Simulation summary

formula, space group, case, functional, remark, result
ZrCl4(NH3) → ZrCl4 + NH3 (gas phase), -, -, PBE0-D3(BJ)//ωB97X-D3(BJ), not checked against measurements, dissociation energy at 0 K 0.92 eV
"tin on gallium's site with extra fluorine near the interface of amorphous SiO2 on amorphous InGaZnO4, model 2", -, "within non-crystalline InGaZnO4, 6.3 Å from interface no. 1", HISS, one site in one model; includes a wider rearrangement of the stack; not checked against measurements, "energy change on passivation, atoms exchanged with F2 molecules, Fermi level at midgap of amorphous InGaZnO4 (negative if exothermic) -2.33 eV; energy of reaction for passivation from HF with 1/2 H2 given off, Fermi energy at midgap of amorphous InGaZnO4 (negative = exothermic) 0.71 eV"
tetragonal (P4mm) PbTiO3(001) sandwiched between short-circuited Pt(001) electrodes, -, "17 cation planes thick, ending in PbO, fcc Pt strained to fit the film, abrupt single-domain model", LDA on r2SCAN+rVV10 geometries, the same calculation in HSE06 missed its lab check, n-type Schottky barrier with polarisation pointing away from the interface 1.05 eV; n-type Schottky barrier with polarisation pointing towards the interface 0.65 eV; p-type Schottky barrier with polarisation pointing away from the interface 0.59 eV; Schottky barrier for holes ΦBp (P toward the contact) 0.99 eV
neutral Br atom interacting with a neutral Rh atom in vacuum, -, "lowest state identified, spin-unrestricted SCF", scalar-relativistic r2SCAN, the basis may hold a barely bound electron too tightly, ⟨S²⟩ at 0.35 Å 1.00; ⟨S²⟩ at 0.4 Å 2.00
the gas-phase dissociation HfMe(NMe2)⁺ → HfMe⁺ + NMe2, -, -, ωB97M-V//ωB97X-D3(BJ), not checked against measurements; spin-contaminated, dissociation energy (T = 0 K) 4.11 eV
perovskite phase of BaTiO3, -, "(110)-oriented film under 0% biaxial strain, space group R3m, pseudocubic axes with a ≤ b, single domain, 0 K, constant strain", LDA, "the same calculation in r2SCAN+rVV10 missed its lab check; the cell is polar, so this may be a frozen ferroelectric's response", avg. static dielectric constant κ 85.9; static relative permittivity along the film normal 68.4; a-axis static dielectric constant 85.3; static relative permittivity along the b axis 85.3; static permittivity εc 87.1
the gas-phase dissociation MoCl(CO) → MoCl + CO, -, -, CCSD(T)//ωB97X-D3(BJ), not checked against measurements, dissociation energy at 0 K 1.41 eV
MoOBr(a) → MoBr(a) + O(a) on the Mo(110) facet, -, -, r2SCAN+rVV10//rev-vdW-DF2, this method puts whole depositions too far uphill, reaction energy with each species adsorbed separately -0.04 eV
bixbyite indium sesquioxide, -, "Ga-O pair (Ga_In–O_i), charge 0, on the In site with 6 O at 2.13 to 2.23 Å, atom: O with 1 O at 1.49 Å, 1 Ga at 1.91 Å and 1 In at 2.27 Å, part of the defect", HSE06 ΔSCF on r2SCAN geometries, such values missed their lab check, O 1s core-level shift relative to the perfect crystal 1.88 eV
substitutional N at the O site in a-InGaZnO with In:Ga:Zn = 2:3:1, -, O site originally coordinated by Ga (1.83 Å) and two In (2.01 and 2.33 Å), DD-PBE0, "a learned potential made the glass; not checked against measurements, and a related check on crystals missed; one site in one model", Ec − ε(+/-) 1.58 eV; ε(+/-) − Ev 2.27 eV
gaseous GeH2(OMe)2, -, name: dimethoxygermane, CCSD(T)//ωB97X-D3(BJ), not checked against measurements, vertical IE 10.40 eV; adiabatic ionization potential 9.68 eV
gas-phase abstraction Cu(iPr-amd) + Cl → Cu(CH3CH(CH3)NC(CH3)NC(CH3)CH3) + HCl, -, "iPr-amd: N,N'-diisopropylacetamidinate", ωB97X-D3(BJ), -, "Hirshfeld charge q(Cu) in the first product 0.34 e; interatomic distance R(Cl-H) of the newly created bond in the second product 1.28 angstrom; second-product Mayer bond order for the newly created Cl–H bond 0.99; q(Cl) (Hirshfeld, second product) -0.13 e"
orthorhombic La3Pd5Si, Imma, r2SCAN-optimized geometry with lattice parameters a < c < b, r2SCAN+SOC, -, "specific Sharvin conductance, (001) plane 0.217 ×10¹⁵ S/m²; specific Sharvin conductance, (100) plane 0.265 ×10¹⁵ S/m²; specific Sharvin conductance, (010) plane 0.221 ×10¹⁵ S/m²; specific Sharvin conductance, (110) plane 0.256 ×10¹⁵ S/m²; specific Sharvin conductance, (101) plane 0.250 ×10¹⁵ S/m²; specific Sharvin conductance, (011) plane 0.224 ×10¹⁵ S/m²"
4H-carborundum, -, "B replacing C (B_C), 4H polytype, charge 0, spin 1/2, on the quasi-cubic site of C, about C1 symmetry, nucleus: C with 4 Si at 1.87 to 1.89 Å, 3.07 Å from the atom with the most spin", HSE, -, A(¹³C) principal value (smallest in magnitude) 0.21 MHz; ¹³C hyperfine tensor eigenvalue with the second-largest absolute value 0.66 MHz; principal ¹³C hyperfine coupling constant of largest magnitude 8.54 MHz; core spin-polarisation contribution to the ¹³C Fermi contact term -2.98 MHz
structurally rearranged amorphous Si3N4 surface bearing NH2 and NH groups, -, "recoil ejection of Si(NH2) from the surface, whole Si(NH2) group kicked along the outward surface normal, 3 Si–N bonds to the surface, group's Si atom 2.25 Å below the topmost atom, 1.16 nm² cell, 0 K", r2SCAN+rVV10 on r2SCAN geometries, not checked against measurements; a learned potential made the glass, energy required to fully detach neutral Si(NH2) without re-optimisation of either fragment 12.45 eV
gaseous HfCpMe, -, name: (cyclopentadienyl)(methyl)hafnium, r2SCAN-D4//ωB97X-D3(BJ), not checked against measurements, vertical IE 6.49 eV; adiabatic ionization potential 5.92 eV; EA (vertical) 0.44 eV; adiabatic electron affinity (AEA) 0.46 eV; anion VDE 0.45 eV
the gas-phase reaction ZnCl(NiPr2) → ZnCl + NiPr2, -, -, a collision-limit estimate on r2SCAN-D4//PBE0-D3(BJ), not checked against measurements, "log10(k∞,max/s⁻¹) at 200 °C -11.8; log10(k∞,max/s⁻¹) at 300 °C -6.5; log10(k∞,max/s⁻¹) at 400 °C -2.8"
"SiCl2N(C(CH3)(NCH3))(CH3)(ad) on the (100) face of delta-phase Ni2Si ending in a layer of Ni (b axis shortest, c axis longest)", -, -, rev-vdW-DF2, -, N–Si bond length in the adsorbate 1.78 angstrom; longest Si-Cl bond length in the adsorbate 2.24 angstrom
splitting of SiIOH* into OH* and SiI* on the Mo3Si(110) surface with silicon as the outermost layer, -, -, harmonic transition-state theory on rev-vdW-DF2, this method missed its lab check on barriers, log10 of the forward rate coefficient in s⁻¹ at 200 °C 6.3; log10 of the forward rate coefficient in s⁻¹ at 300 °C 7.3; log10 of the forward rate coefficient in s⁻¹ at 400 °C 8.0; log10 of the reverse reaction rate per site in s⁻¹ at unit coverages and 300 °C 9.9
"silicon oxycarbide (amorphous, 9 at% C, 0 at% H, model formula Si42C10O64)", -, "reaction Si-C + HF → Si-F + H-C of one molecule with one Si-C bond, attack at Si with 2 O and 2 C nearest neighbors, breaking a typical 1.89 Å bond to C, which has 4 Si neighbors and bond angles of 84°, 103° and 112° with that bond", r2SCAN+rVV10, "barely checked against measurements; the glass is a bond-switching model; probably about 0.2 eV too low, to judge by coupled cluster on molecules", barrier height ΔE‡ relative to the infinitely separated molecule and glass 2.10 eV; ETS − E(lowest state of the molecule beside the bond) 2.04 eV
a parallel bilayer of MoSi2N4 in AbBcBbA BcCaCcB stacking, -, "sites lettered from the bottom, anions in capitals, in an applied vertical field D/ε0, positive upward, atoms held fixed", rev-vdW-DF2, not checked against measurements, out-of-plane electronic polarisability per unit area over ε_0 (gradient of the potential step against field) 15.67 angstrom
C, Fd-3m, "Au on C's site, in its lowest form at each charge", HSE, -, "V_rel (q = 0) 15.3 Å3; slope of the defect formation energy versus biaxial strain in the (001) plane (tensile positive) for charge state 0 -789 meV/%; strain derivative of the defect formation energy under uniaxial tension along [110], charge state 0 -391 meV/%"
Cl-terminated m-HfO2(-111) (9.2 Cl nm⁻²), -, "ligand transfer Cl* + CH3COOH → CH3COO* + HCl, which hands CH3COO to a top Hf atom (originally bonded to 4 O and 3 Cl), 1.31 nm² surface cell", ωB97M-V//r2SCAN+rVV10, not checked against measurements; a far lower form of the product probably exists; includes the strain of a crowded layer, "reaction energy with products still adsorbed, relative to the separated reactants -0.30 eV"
the gas-phase reaction Ir(Me-amd)(CO)2 + NH3 → Ir(NH2)(CO)2 + HMe-amd, -, "Me-amd: N,N'-dimethylacetamidinato", PBE0-D3(BJ), not checked against measurements; the saddle lies below the separated products; the reactants first form a complex; the barrier from the reactants' complex may be much higher, "ΔH‡ (298 K), one step, relative to separated reactants -23.1 kJ/mol; single-step activation entropy from isolated reactants at T = 298 K, p = 1 bar -173 J/(mol K)"